DFT results

[r²SCAN+rVV10] β-Si₃N₄(0001) with 6.0 OH/nm² and 6.0 NH/nm², reaction O-H* + MoCp2H2 → O-MoH(C5H5)2* + H2 (MoCp2H2 = bis(cyclopentadienyl)dihydridomolybdenum), A = 1.50 nm² per cell (remark: the slab has a lower form): length of the new Mo-O bond in the product = 2.14 Å
[PBEsol ΔSCF on r²SCAN+rVV10 geometries] (2×1)-reconstructed Si(100) surface with one Si–OH and one Si–H per dimer, all Si–OH on the same side of the row, C atom (in C4F5; bonded to 2 F and C; 1.9 Å above the adsorbate-free surface's top heavy atom) of reacted hexafluorobutadiene (split into C4F5 (on Si) and F (on Si)), θ = 0.85 nm⁻² (remark: not checked against measurements; other products may be lower; less sure, as electrons probably drifted into a level that the hole pulls down): C 1s binding energy shift relative to C bonded to 2 F and C in gas-phase C₄F₆ = -2.28 eV
[r2SCAN] Cu in Fm-3m, (111) surface, 16.5 Å slab, relaxed in the 1×1 cell, cut between atomic planes 2.06 Å apart: electron work function = 4.85 eV; vs measured: work function = 4.85 eV ((111) face)
[harmonic transition-state theory on RPBE//rev-vdW-DF2] dissociation of adsorbed WOF₂ into WF₂* and O* on Si-terminated t-WSi₂(112) (tetragonal): log10(k1/s⁻¹), forward step, T = 200 °C = 4.7, log10(k1/s⁻¹), forward step, T = 300 °C = 6.1, log10(k1/s⁻¹), forward step, T = 400 °C = 7.1, log₁₀ of the surface reaction probability per collision from the gas phase at 300 °C = 0.0
[scalar-relativistic r²SCAN] isolated neutral Fe–Au atom pair, lowest-energy electronic solution found, classical scattering integral over the repulsive part of the pair potential, Au impact on Fe at rest, energy as E_lab (remark: not checked against measurements): nuclear stopping cross section per target atom at a projectile energy of 453 eV = 681 eV Å², nuclear stopping cross section per target atom at a projectile energy of 1358 eV = 1300 eV Å², nuclear stopping cross section per target atom at a projectile energy of 4527 eV = 2490 eV Å², nuclear stopping cross section per target atom at a projectile energy of 13581 eV = 4170 eV Å²
[r²SCAN+rVV10] a free-standing (001) film of 12 cation layers cut from polar orthorhombic (Pca21) HfO2, polar axis c, with 1 × (F⁻ added on the positive face and O replaced by F on the negative face) per 26 Å² cell (remark: not checked against measurements): surface formation energy (mean of both faces, relative to the crystal and free HF and H2O at 0 K) = 1.38 J/m^2, excess energy over the bulk monoclinic (P21/c) polymorph and free HF and H₂O molecules at 0 K = 233.3 meV per cation, bulk energy of the parent phase with respect to monoclinic P21/c bulk = 44.8 meV per cation, E_vac(P+ face) − E_vac(P− face) = -0.41 eV
[transition-state theory with Eckart tunneling on PW6B95-D3(BJ)//ωB97X-D3(BJ)] gas-phase oxidative addition Ru(CH3)Cp(CO) + NH3 → RuH(CH3)(NH2)Cp(CO) (remark: the same calculation in ωB97M-V missed its lab check on rates; may be far slower at low pressure): decadic logarithm of the reaction rate constant in cm³ per molecule per second at 100 °C in the high-pressure limit = -21.5, decadic logarithm of the reaction rate constant in cm³ per molecule per second at 200 °C in the high-pressure limit = -19.9, decadic logarithm of the reaction rate constant in cm³ per molecule per second at 300 °C in the high-pressure limit = -18.8, decadic logarithm of the reaction rate constant in cm³ per molecule per second at 400 °C in the high-pressure limit = -18.1
[r2SCAN] amorphous In-Ga mixed oxide with a molar In-to-Ga ratio of 1:5, O atom (bonded to 2 In and 1 Ga; 3.62 Å from the defect) at interstitial H (charge +1; as a hydroxyl; nearest metals Ga at 2.4 Å, Ga at 2.5 Å, In at 2.7 Å, Ga at 2.8 Å and Ga at 3.0 Å) (remark: not checked against measurements; a learned potential made the glass; without the cell's charged background, about 0.2 eV higher per unit of positive charge; with the core hole its sign may differ): initial-state O 1s core-level shift (CLS) from the mean O binding energy in the defect-free film = -0.18 eV, defect-induced initial-state shift in the O 1s binding energy of the same atom = 0.12 eV
[PBEsol] polar o-HfO₂ with 3.12% of the cations replaced by Ni and 1.56% of the O sites left vacant as compensation, at zero stress, one Hf₃₁NiO₆₃ SQS realization, spatially uniform switching, roles of polar and spacer layers exchanged (remark: not checked against measurements): energy of the polarization-reversed state with respect to the starting state, for a fixed dopant arrangement = 22.0 meV per formula unit, half of the polarisation reversal 2P_s along the c-axis = 50.5 μC/cm²
[LAK on r²SCAN geometries] non-crystalline InGaZnO₄ formed by cooling at 270 kelvin per picosecond, O atom (bonded to 2 In and 1 Ga; 3.44 Å from the defect) at an O vacancy (charge 0; the missing O was bonded to 2 In and 1 Ga; nearest metals In at 1.7 Å, In at 2.1 Å, Ga at 2.4 Å, Ga at 3.1 Å and Ga at 3.4 Å) (remark: such values missed their lab check; a learned potential made the glass; the structure isn't a minimum in HSE06): NQCC C_Q for ¹⁷O = 5.30 MHz
[r²SCAN+rVV10] tBuCOOH adsorbed on bare α-MoO3(010), molecularly adsorbed at 0.77 per nm²: adsorbate binding energy Eb (more negative = stronger binding) = -0.57 eV
[PBEsol + Boltzmann transport with a constant mean free path] TaNiP in Pnma, r2SCAN structure, axes b < a < c (remark: not checked against measurements): transverse ordinary magnetoresistance Δρ/ρ0 (three-axis mean, B × mean free path = 100 T·nm) = 6.7 %, transverse ordinary magnetoresistance Δρ/ρ0 (three-axis mean, B × mean free path = 1000 T·nm) = 190 %, three-axis-averaged longitudinal orbital magnetoresistance at Bλ = 100 T·nm = 3.7 %, three-axis-averaged longitudinal orbital magnetoresistance at Bλ = 1000 T·nm = 45 %
[HSE06 on r²SCAN geometries] amorphous In-Ga-Zn oxide (In:Ga:Zn = 10:1:1), In atom (with a share of the trapped electrons; neighbours O at 2.12, 2.14, 2.15, 2.21 and 2.25 Å; nearest metal Zn at 3.18 Å; 2.26 Å from the defect) at an O vacancy (charge 0; the missing O was bonded to 4 In; nearest metals In at 1.7 Å, In at 2.3 Å, In at 2.6 Å, In at 2.7 Å and Ga at 3.4 Å) (remark: such values missed their lab check, which had only other elements; a learned potential made the glass; it may ionize in a larger cell): ¹¹⁵In nuclear quadrupole coupling constant (C_Q) = -95 MHz, asymmetry ηQ of the quadrupole coupling tensor = 0.57
[r²SCAN+rVV10] w-AlN with 12.5% of the cation sites occupied by Mg and 12.5% by Zr (dopants filling adjacent c-planes in sequence), unstrained Al₃₆Mg₆Zr₆N₄₈ supercell: average Bader charge of Mg = 1.68 e, average Bader charge of Al = 2.49 e, average Bader charge of Zr = 2.21 e, average Bader charge of N = -2.36 e
[RPBE//rev-vdW-DF2] reaction CO* → C* + O* on Si-terminated PtSi(011) (axes b < a < c) (remark: not checked against measurements; the surface itself rearranges): reaction energy at infinite separation of the adsorbed species = 1.08 eV
[LC-ωPBE-D3(BJ)/SMD//B3LYP-D4 with no outer waters] ligand-exchange equilibrium [NbO(OH)₄(H₂O)]⁻ + HF ⇌ [NbOF(OH)₃(H₂O)]⁻ + H₂O in water (remark: not checked against measurements, and ωB97M-V/SMD's mean absolute error on binding constants is 8.1 log units): decadic logarithm of Keq at 25 °C = 12.0
[HSE06] H_i in an Pt(111)/a-SiO₂/Pt(111) stack, 1.7 Å from the outermost atomic plane of the electrode at interface 1, 9.9×10¹³ cm⁻² (remark: one site in one model; run without spin; not checked against measurements): formation energy at the metal gate Fermi level, chemical potential from H₂ molecules = -0.68 eV
[rev-vdW-DF2] fluorinated monoclinic ZrO2(-111), with 18.0 F per nm², band of the antisymmetric Zr-F stretch of F bonded to three Zr (mixed with the Zr-F stretch of F bonded to two Zr; 3 modes per cell), in-plane cell area of 1.3 nm² (remark: such values missed their lab check in r2SCAN+rVV10): intensity-weighted average harmonic wavenumber = 504 1/cm
[r2SCAN] scandium-doped wurtzite AlN (8.33% of cation sites), (0001) layer under equibiaxial strain of +3%, one Al₄₄Sc₄N₄₈ special quasi-random cell, domain-wall-free polarity inversion through the h-BN-like layered structure (remark: not checked against measurements): ferroelectric switching barrier = 177.8 meV per formula unit, energy of the polarization-reversed state with respect to the starting state, for a fixed dopant arrangement = 0.0 meV per formula unit
[rev-vdW-DF2 on r²SCAN+rVV10 geometries] a-Hf₂Si₂O₅N₂, reaction Hf-O + HF → Hf-F + H-O of one molecule with one Hf-O bond, for one 2.02 Å Hf–O bond chosen for its low-energy transition state, attacked Hf coordinated by 6 O, leaving O by 2 Hf, Hf–O–Hf angle 104° (remark: the same calculation in r2SCAN+rVV10 missed its lab check on reaction energies; a learned potential made the glass; other bonds change too; the search is unsure in glasses with a metal; the molecule falls apart with no barrier; the attacked bond doesn't fully break; includes a lasting rearrangement of the glass): reaction energy relative to the gas-phase molecule and the pristine glass (negative = exothermic) = -1.79 eV
[a mean-field microkinetic model on RPBE//rev-vdW-DF2 (worse than guessing on published processes)] thermal Al₃Ta ALD with the TaI₅–Al(N(CH₃)₂)3–H₂ pulse sequence on the Al-terminated Al₃Ta(110) starting surface, doses: 10 Pa for 2 s then 100 Pa for 10 s then 100 Pa for 10 s, with 5 s purges (remark: this model missed its lab check; growth from the precursor alone may be false; some by-products' volatility is assumed; saturation is unsure, as dense layers rebuild the surface; no growth of Al3Ta, with solid Ta2H (which is unstable to its elements at 300 °C, and so stands for an impure film) favoured; that may be false, as this functional puts deposition too far uphill): net Al gain per ALD cycle at a substrate temperature of 100 °C = 0.00 atoms/nm², net Ta gain per ALD cycle at a substrate temperature of 100 °C = 0.027 atoms/nm²
[rev-vdW-DF2] pristine (101) face of TiO₂ in the anatase structure, ordered monolayer of the thiol C12H23F3S (R-SH → RS* + H*, R = 12,12,12-trifluorododecyl, H* on a surface anion), areal density 3.88 nm⁻², 3-molecule supercell (remark: this kind of calculation missed its lab check; such changes were mostly too negative; protons moved, so the layer isn't quite the equation's product): vacuum level shift ΔE_vac on coating, excluding band bending = 0.27 eV
[HSE06] zinc blende Si₀.₅Ge₀.₅ in F4̄3m, no. 216, B at the Si position paired with the O interstitial, ordered alloy, lowest-energy configuration for each charge state (remark: not checked against measurements): ΔE^f (q = -1, EF = Ev, hydrostatic, ΔV/V0 = -1.5%) = -39 meV, ΔE^f (q = -1, EF = Ev, hydrostatic, ΔV/V0 = +1.5%) = 34 meV, formation energy relative to the unstrained crystal at -2% biaxial strain in the (001) plane, most stable orientation, defect charge -1, Fermi energy at the valence band edge = -180 meV, formation energy relative to the unstrained crystal at +2% biaxial strain in the (001) plane, most stable orientation, defect charge -1, Fermi energy at the valence band edge = -133 meV, strain-induced shift in formation energy for the lowest-energy defect orientation, uniaxial stress along [110], -1% strain, q = -1, EF = E_VBM = -138 meV, strain-induced shift in formation energy for the lowest-energy defect orientation, uniaxial stress along [110], +1% strain, q = -1, EF = E_VBM = -82 meV
[rev-vdW-DF2] SiCl₂ on Si-precovered Rh(111) (15.9 Si/nm²), in-plane cell area 1.01 nm² (remark: this method missed its lab check on clean surfaces): adsorption energy ΔE_ads (exothermic negative) = -1.77 eV, ΔE_ads relative to the clean surface (positive = weaker adsorption) = 1.64 eV